Compound, System, Method, Remark, net growth per cycle (GPC) of Ir at 100 °C [atoms/nm²]
Ir(cod)Cp/purge/H2O/purge cycle for thermal ALD of Ir on Ir(111), "doses: 10 Pa for 2 s then 100 Pa for 10 s, with 5 s purges, cod: 1,5-cyclooctadiene", a mean-field microkinetic model on optB88-vdW//rev-vdW-DF2 (worse than guessing on published processes), "this model missed its lab check; the model has no sink for the precursor's carbon, so any that stays limits growth; no growth of Ir; that may be false, as this functional puts deposition too far uphill", 0.00